We ran DFT-r2SCAN on Nb3Cr3C in Fd-3m and found that its root-mean-square displacement of Nb along one axis at 0 K is 0.032 Å, its root-mean-square displacement of Cr along one axis at 0 K is 0.039 Å and its root-mean-square displacement of C along one axis at 0 K is 0.050 Å.